Simulation summary

Compound, Space group, Case, Functional, Remark, Result
gaseous [La(OiPr)3]2, -, -, PBE0-D3(BJ), -, "d_min(La-O), central atom to ligand 2.159 Å; r_max(La–O), central atom to ligand 2.419 Å; IAO atomic charge at the La centre 1.24 e; central-atom La charge from Bader charge analysis 2.20 e; spacing between the two central atoms 3.812 Å"
gaseous La(OMe)3⁺, -, "doublet, cation of: trimethoxolanthanum", ωB97X-D3(BJ), -, length of the shortest bond between central La and ligand O 2.105 Å; longest La(center)–O(ligand) distance 2.549 Å; smallest angle subtended at lanthanum by two bonded oxygen atoms 97 °; largest O–La–O bond angle 111 °
La2O3, P-3m1, "A-type structure, in shear on (11-20) along [0001], other stresses relaxed", r2SCAN meta-GGA, "the indices depend on the axes' setting, which may be turned 180° about c from the usual one", smallest lanthanum–oxygen separation at maximum stress between atoms that were neighbours at zero strain 2.37 Å; maximum La–O bond length at peak stress (bonds as defined in the unstrained crystal) 4.06 Å